Calculated properties

A Mo_Hf center in m-HfO₂ (M_tot = 0 μ_B at q = +2, M_tot = 1 μ_B at q = +1) was studied in DD-r2SCAN + one-dimensional multiphonon theory with HSE06 coupling (remark: the host also self-traps holes; other routes probably dominate; depends on where the coupling is taken; such values missed their lab check badly, and real capture can be far faster), where its direct NMP hole capture cross section, 300 K, charge state +1 equals 2.2e-24 cm².